Simulation summary

With HSE06, we obtain for an O vacancy with added H near the interface of nitrided SiO2 on the polar faces of 4H-SiC (0.9 Å into the amorphous SiO2 from interface 1, the Si face, (0001), of 4H-SiC against nitrided SiO2) (remark: one site in one model) a net spin moment (charge state +1) of 0.00 μB, a length of the H atom's shortest bond, to Si (charge state +1) of 1.666 Å and an intrinsic atomic orbital (IAO) charge of the H atom (charge state +1) of -0.18 e.